First-principles data

Task: estimate the optB86b-vdW result for thallium on the indium site in hexagonal Ti$_{4}$InN$_{2}$S in P$\bar{6}$m2 (1 in 4) (remark: doubtful: it includes the strain energy of another functional's geometry).
Answer: ΔE$_{sub}$ 0.43 eV